We ran MACE-MPA-0 (machine-learned potential) on the Na_Ti defect in Ti2Ag in I4/mmm, tetragonal (site fraction 1/18) and found that its energy of substitution is 2.2 eV.
We ran r2SCAN+SOC on the Hf_La defect in La2IrIn8 in Cmmm, orthorhombic (site fraction 1/6) (remark: doubtful: it includes the strain energy of another functional's geometry) and found that its energy of substitution is 2.1 eV.
We ran r2SCAN+D4 on the Hg_Ag defect in rhombohedral silver fulminate (AgNCO) (site fraction 1/6) (remark: doubtful: it includes the strain energy of another functional's geometry) and found that its energy of substitution is 1.0 eV.
When the Cl_O defect (site 1 of 2) in paramelaconite (Cu4O3) (site fraction 1/12) is calculated with SevenNet-0 (machine-learned potential), the energy of substitution is 1.8 eV.
We ran r2SCAN+rVV10 on the Fe_Ni defect in double perovskite La2NiRuO6 (site fraction 1/4) and found that its energy of substitution is -0.8 eV.
When the Br_O defect (2-fold site) in silver aluminate (AgAlO2) in Pna2_1, orthorhombic (site fraction 1/16) is calculated with r2SCAN+rVV10, the energy of substitution is 3.5 eV.
We ran GGA-PBEsol on the Zn_Ni defect in hexagonal nickel nitride (site fraction 1/18) and found that its energy of substitution is 0.3 eV.
When the As_S defect in corundum-type indium(III) sulfide (site fraction 1/18) is calculated with MACE-MPA-0 (machine-learned potential), the energy of substitution is 1.4 eV.
When the N_O defect in Sc6Al2O in Fm-3m, cubic (site fraction 1/4) is calculated with GGA-PBEsol, the energy of substitution is 2.0 eV.
We ran r2SCAN+SOC on the Ta_Nb defect (site 1 of 2) in ZrNb2WN4 in P3m1, trigonal (site fraction 1/8) (remark: doubtful: it includes the strain energy of another functional's geometry) and found that its energy of substitution is 0.1 eV.
We ran GGA-PBEsol on a potassium dopant on a titanium site in γ-TiAl (1 of 16 replaced) and found that its energy of substitution is 4.3 eV.
When the Ti_Ge defect (site 2 of 3) in triclinic CaGe2O5 (site fraction 1/12) is calculated with r2SCAN+rVV10, the energy of substitution is -4.6 eV.